Simulation summary

* MnCoCuAl [F-43m, #216]: RPA@PBEsol (remark: doubtful: it includes the strain energy of another functional's geometry) mixing energy relative to MnCo<sub>2</sub>Al and MnCu<sub>2</sub>Al in the Fm-3m structure 77.52 meV atom⁻¹